First-principles data

B2 IrAl / r2SCAN / bulk modulus K: 252 GPa